Computed values

| Crystal | Space group | System | Functional | Remark | Result |
|---|---|---|---|---|---|
| atomic H adsorbed on W(110) | - | - | optB88-vdW//rev-vdW-DF2 | the same calculation in rev-vdW-DF2 missed its lab check | formation energy referenced to gas-phase H2 -0.68 eV |
| diamond cubic Si | Fd-3m | (Te_Si + V_Si) complex, M_tot = 1 μ_B at q = -1, M_tot = 0 μ_B at q = -2 | HISS | it has rearranged away from the named sites; one vibration describes it poorly; such values missed their lab check | Huang–Rhys factor on the q = -1 potential energy surface, starting from the q = -2 structure 45; effective vibrational energy ħΩ of the charge -1 state along the -1/-2 configuration coordinate 9 meV; Huang–Rhys factor on the q = -2 potential energy surface, starting from the q = -1 structure 45; effective vibrational energy ħΩ of the charge -2 state along the -1/-2 configuration coordinate 6 meV |
| an isolated pair of neutral Ge and Tl atoms | - | lowest electronic state found, relative to the separate atoms | scalar-relativistic ωB97M-V | not checked against measurements; lacks spin-orbit coupling, which matters here | pair potential V(r) at r = 1.1 Å 136.4 eV; pair potential V(r) at r = 1.2 Å 86.16 eV; pair potential V(r) at r = 1.3 Å 54.93 eV; pair potential V(r) at r = 1.4 Å 35.18 eV; pair potential V(r) at r = 1.5 Å 22.49 eV; pair potential V(r) at r = 1.6 Å 14.23 eV |
| a-SiO2 with a surface OH coverage of 4.1 per nm² | - | reaction O-H* + MoCl5 → O-MoCl4* + HCl at a full inhibitor layer of butyltrihydroxysilane (bound by Si(nBu)(OH)3 + H* → SiC4H11O2* + H2O; 2.8 per nm²), surface cell area 1.45 nm² | HSE06-D3(BJ)//r²SCAN+rVV10 | not checked against measurements; one patch of a glass that a learned potential made; the slab has a lower form | E_TS relative to the separated reactants 0.58 eV; E_TS − E_IS, with the adsorbed state as initial state (IS) 1.72 eV; ΔE_TS, inhibited minus uninhibited surface, each at its best site 1.09 eV; reaction energy with the products still adsorbed, referenced to the separated reactants 0.19 eV; overall reaction energy, separated reactants to separated products -0.07 eV |
| bare RuAl(110) surface | - | surface Ru atom (bonded to H, 6 Al and 4 Ru; level with the adsorbate-free surface's top heavy atom; one of 3 alike) beside reacted SiH3(NEt2) (split into C4H11NSi (on Al and Ru) and 2 × H (on Ru)), coverage 1.00 × 10¹⁴ cm⁻² | RPBE ΔSCF on r²SCAN+rVV10 geometries | its lab check passed, but had no case like this; other products may be lower | Ru 3d5/2 binding energy shift relative to the substrate peak -0.03 eV |
| T-phase (P42/nmc) ZrO2 (112) film with 8 layers of metal ions and vacuum on both sides | - | Miller indices referred to a 3.6 × 3.6 × 5.2 Å cell, clean surface | r²SCAN+rVV10 | the same calculation in HSE06 missed its lab check; it may have no barrier to the lower form; only metastable; the k-mesh can miss a band edge | IE from the bulk valence band edge (two-face mean) 6.25 eV |
| gas-phase dissociative ionization e⁻ + TeEtCl → TeCl⁺ + C2H5 + 2 e⁻ | - | - | B2GP-PLYP-D3(BJ)//ωB97X-D3(BJ) | not checked against measurements | thermochemical threshold at 0 K 10.96 eV |
| W(001)/orthorhombic Hf0.5Zr0.5O2/W(001) stack | - | W atom (bonded to 1 O at 2.17 Å and 8 W at 2.66 to 3.34 Å; in the electrode's outer plane that the polarization points towards) in a stack | r²SCAN | one small model of the interface | Bader charge on W in the ground state -0.01 e |
| amorphous In-Ga-Zn-O (In:Ga:Zn = 1:1:4) | - | O atom (bonded to 1 In and 2 Ga; 1.89 Å from the defect) at interstitial H (charge +1; as a hydroxyl; nearest metals Ga at 2.4 Å, Zn at 2.6 Å, In at 2.6 Å, Ga at 3.1 Å and Ga at 3.5 Å) | r²SCAN | such values missed their lab check; a learned potential made the glass | ¹⁷O quadrupole coupling C_Q (eQV_zz/h) 3.70 MHz; η (EFG) 0.69 |
| gas-phase dissociation AlMe2(AsH3)⁻ → AlMe2⁻ + AsH3 | - | - | ωB97M-V//ωB97X-D3(BJ) | not checked against measurements | dissociation energy (T = 0 K) 0.10 eV |
| a regular Zn-O bond near the interface of amorphous HfO2 on amorphous In3GaZn2O8 | - | 0.4 Å into the amorphous HfO2 from interface 2, total charge 0, reaction: Zn-O + H2 → Zn-H + H-O | r²SCAN + harmonic transition-state theory | one path at one site in one model; the bonds that change differ from those named; only H's modes are counted; no tunnelling; not checked against measurements | H/D KIE for the forward step at 125 °C 2.6; H/D KIE for the forward step at 400 °C 2.2; hydrogen/deuterium rate ratio of the back reaction at 125 °C 3.5; hydrogen/deuterium rate ratio of the back reaction at 400 °C 2.3 |
| single H2O inserted into amorphous In-Ga-Zn oxide (1:2:1 cation ratio) as an intact molecule or an OH pair | - | at a site beside a void where it rests at charge 0 as two hydroxyls, with O bonded to Ga at 1.88 Å, In at 2.18 Å, and O bonded to Ga at 1.90 Å, In at 2.33 Å, Fermi level at the conduction band minimum, against water vapour | HSE06 | a learned potential made the glass; not checked against measurements, and a related check on crystals missed; without dispersion; one site in one model | defect formation energy E^f[X^q] for q = 0 -0.99 eV |
| reaction Ni(dmap)2* + O* → Ni(CH3N(CH2)CH2CH(CH3)O)(dmap)* + OH* on Ni(111) | - | dmap: 1-dimethylamino-2-propoxide | harmonic transition-state theory on optB88-vdW//rev-vdW-DF2 | the same calculation in rev-vdW-DF2 missed its lab check on barriers | 200 °C forward rate constant per site at unit coverages, log10(k/s⁻¹) -1.2; 300 °C forward rate constant per site at unit coverages, log10(k/s⁻¹) 1.3; 400 °C forward rate constant per site at unit coverages, log10(k/s⁻¹) 3.0; lg(k_rev/s⁻¹) at 300 °C, site-normalised, unit coverages 0.6 |
| 2H-AlN | - | C_N center, M_tot = 1 μ_B at q = 0, M_tot = 0 μ_B at q = -1 | HSE06 | this level is far from its measurements | (0/-1) defect level above the top of the valence band 1.67 eV; (0/-1) defect level below the bottom of the conduction band 3.92 eV |
| the gas-phase dissociation RhOBr⁻ → RhBr + O⁻ | - | - | ωB97M-V//ωB97X-D3(BJ) | not checked against measurements; unsure, as CCSD(T) disagrees | dissociation energy (T = 0 K) 5.08 eV |
| pristine Cu(111) | - | Br atom (bonded to Zr, and to Cu of the surface; one of 2 alike) of intact adsorbed ZrBr4, coverage 1.14 × 10¹⁴ cm⁻² | r²SCAN ΔSCF on r²SCAN+rVV10 geometries | its lab check passed, but had no case like this | Br 3d5/2 binding energy (referenced to the Fermi level, calibrated to one measured line) 68.94 eV |